Calculated properties

formula; symmetry; case; method; remark; E_surf [J/m²]
V₉Ru₃Au₄; P4mm, no. 99; (001) surface plane; DFT-r2SCAN; -; 1.16
Ca3Hf7C7O3; P4/mmm; (001) surface; DFT-r2SCAN; -; 0.64
Na₇GdBe₈GaO₄(AsO₄)₇; C2, no. 5; (110) surface plane; DFT-r2SCAN; -; 0.75
NdAgCl₄; I4₁/a, no. 88; (211) surface plane; r2SCAN+rVV10; -; 0.40
La₂NS; Fd3̄m, no. 227; (100) surface plane; DFT-r2SCAN; -; 0.66
Ti₃Nb₂Ru₂; R3̄m, no. 166; (011̄2) surface plane; DFT-r2SCAN; -; 2.65
Sr₁₆PdSn₇O₃₂; P2/m, no. 10; (100) surface plane; DFT-r2SCAN; -; 1.05
Zr₂Mo₃C₅; P6₃/mmc, no. 194; (101̄0) surface plane; DFT-r2SCAN; -; 2.65
BaPb₃S₄; Pm3̄m, no. 221; (100) surface plane; r2SCAN+rVV10; -; 0.36
PtTe8; R-3; (11-20) surface; r2SCAN+rVV10; -; 0.34
Sr₂As₇I; P2₁3, no. 198; (210) surface plane; DFT-r2SCAN; perhaps lowered by a distortion; 0.29
NbSbO₅; Cc, no. 9; (100) surface plane; DFT-r2SCAN; may be polar; 1.21
Cu4Se5S; Pmmn; (201) surface; DFT-r2SCAN; -; 0.32
YAl₂Si₂; P3̄m1, no. 164; (0001) surface plane; DFT-r2SCAN; -; 0.88
Zr₂SiAsSe₂; P4̄m2, no. 115; (001) surface plane; DFT-r2SCAN; -; 0.14
ordered CdTe₀.₈S₀.₂; R3m, no. 160; (112̄6) surface plane; r2SCAN+rVV10; -; 0.50
TiFe₃Co₈Ge₄; Pm3̄m, no. 221; (211) surface plane; DFT-r2SCAN; -; 2.31
LuSc₂WRu₄; Fd3̄m, no. 227; (110) surface plane; DFT-r2SCAN; -; 2.29
ScHf₅Pd₁₆Si₇; I4mm, no. 107; (112) surface plane; DFT-r2SCAN; -; 1.71
Ruddlesden-Popper Ba₂ZrO₄; I4/mmm, no. 139; (001) surface plane; DFT-r2SCAN; -; 0.60
LaB₂C₂; P4/mbm, no. 127; (001) surface plane; DFT-r2SCAN; -; 1.50
SrAl₂C₂; P6₃/mmc, no. 194; (101̄0) surface plane; DFT-r2SCAN; -; 1.20
Ca₅Ga₁₉Si; I4, no. 79; (120) surface plane; DFT-r2SCAN; -; 0.69
ordered Ba₂.₅Sr₀.₅MgSi₂O₈; P2/c, no. 13; (001) surface plane, differently terminated; DFT-r2SCAN; may be polar; 1.87
Mg5InBi4; P-3m1; (01-14) surface; r2SCAN+rVV10; -; 0.49
Bi₄Cu₄O₄S₅; I4/mmm, no. 139; (001) surface plane; r2SCAN+rVV10; -; 0.23
ordered Hf₀.₇₅Zr₂.₂₅O; R32, no. 155; (101̄4) surface plane; DFT-r2SCAN; -; 2.06
WNi₂P₄; P6̄m2, no. 187; (101̄3) surface plane, without spin polarization; DFT-r2SCAN; -; 1.16
Ni₂PtSi₆; Immm, no. 71; (010) surface plane, without spin polarization; DFT (LDA); -; 1.24
Zn₂InTaN₄; I4̄2m, no. 121; (001) surface plane; r2SCAN+rVV10; may be polar; 3.04
Y₄ON; P2₁/m, no. 11; (001) surface plane; DFT-r2SCAN; -; 0.98
Ti₂AlSi₃; Amm2, no. 38; (111) surface plane; DFT-r2SCAN; -; 1.80